| Crystal | Case | Method | Remark | Result |
|---|---|---|---|---|
| methylated a-SiO2 (SiOCH model) with 2.8 Si-CH3 and 1.4 OH per nm² | reaction [C6H14Si]H* + RuO4 → [C6H14Si]ORuO2(OH)* at a full inhibitor layer of butyl(dimethylamino)dimethylsilane (bound by SiMe2(nBu)(NMe2) + H* → SiC6H15* + C2H7N; 0.7 per nm²), 1.45 nm² surface unit cell, gas-phase pressure of 10 Pa | transition-state theory on r²SCAN+rVV10 | not checked against measurements; one patch of a glass that a learned potential made; the slab may have a lower form; with estimated vibrations | log10 of the net rate per site in s⁻¹, ignoring competing reactions (150 °C) -5.4; log10 of the net rate per site in s⁻¹, ignoring competing reactions (250 °C) -4.2; log10 of the net rate per site in s⁻¹, ignoring competing reactions (350 °C) -3.6 |
| bare Ru(0001) surface | reaction [C4H9N]H* + Ru(EtCp)2 → [C4H9N]Ru(EtCp)* + EtCpH (Ru(EtCp)2 = bis(ethylcyclopentadienyl)ruthenium) at a full inhibitor layer of butylamine (bound by BuNH2 → C4H10N* + ½ H2; 2.5 per nm²), 1.57 nm² surface unit cell, gas-phase pressure of 10 Pa | transition-state theory on optB88-vdW//r²SCAN+rVV10 | not checked against measurements; an unconfirmed saddle; the product can fall back, so it assumes a further step that takes 1 s; the separated products may be too high; with estimated vibrations | log10 of the net rate per site in s⁻¹, ignoring competing reactions (150 °C) -21.7; log10 of the net rate per site in s⁻¹, ignoring competing reactions (250 °C) -18.4; log10 of the net rate per site in s⁻¹, ignoring competing reactions (350 °C) -15.2 |
| OH-terminated amorphous Al2O3 (7.2 OH nm⁻²) | reaction [C2H5O]* + Ru(tmm)(CO)3 → [C2H5O]Ru(tmm)(CO)2* + CO (Ru(tmm)(CO)3 = tricarbonyl(trimethylenemethane)ruthenium) at a full inhibitor layer of ethanol (bound by EtOH + OH* → C2H5O* + H2O; 5.4 per nm²), 1.11 nm² surface unit cell, gas-phase pressure of 10 Pa | transition-state theory on optB88-vdW//r²SCAN+rVV10 | not checked against measurements; one patch of a glass that a learned potential made; the slab has a lower form; with estimated vibrations | log10 of the net rate per site in s⁻¹, ignoring competing reactions (150 °C) -17.5; log10 of the net rate per site in s⁻¹, ignoring competing reactions (250 °C) -14.4; log10 of the net rate per site in s⁻¹, ignoring competing reactions (350 °C) -12.4 |
| amorphous Si3N4, surface groups: 4.3 NH2/nm² + 4.3 NH/nm² | reaction N-H* + ZrCl4 → N-ZrCl3* + HCl, 1.16 nm² surface unit cell, gas-phase pressure of 10 Pa | transition-state theory on rev-vdW-DF2//r²SCAN+rVV10 | this method missed its lab check on sticking probabilities; an unconfirmed saddle; its edge-sharing tetrahedra may be unusually reactive; one patch of a glass that a learned potential made; the slab has a lower form; with estimated vibrations | log10 of the net rate per site in s⁻¹, ignoring competing reactions (150 °C) 0.4; log10 of the net rate per site in s⁻¹, ignoring competing reactions (250 °C) 2.8; log10 of the net rate per site in s⁻¹, ignoring competing reactions (350 °C) 3.9; log10 of the net rate per site in s⁻¹, ignoring competing reactions (450 °C) 3.8 |
| bare W(110) surface | reaction Ru(tmm)(CO)3 → Ru(tmm)(CO)2* + CO* (Ru(tmm)(CO)3 = tricarbonyl(trimethylenemethane)ruthenium) at a full inhibitor layer of butanal (bound by butanal → C4H7O* + ½ H2; 4.0 per nm²), less one molecule per cell,, 1.48 nm² surface unit cell, gas-phase pressure of 10 Pa | transition-state theory on r²SCAN+rVV10 | not checked against measurements; from a constrained structure, not a true saddle; the inhibitors move aside, over an unknown barrier; the rate leaves out the wait in a deeper state, so may be far too fast; the top may be a constrained point on the way into the layer; with estimated vibrations | log10 of the net rate per site in s⁻¹, ignoring competing reactions (150 °C) -1.6; log10 of the net rate per site in s⁻¹, ignoring competing reactions (250 °C) -2.0; log10 of the net rate per site in s⁻¹, ignoring competing reactions (350 °C) -2.2 |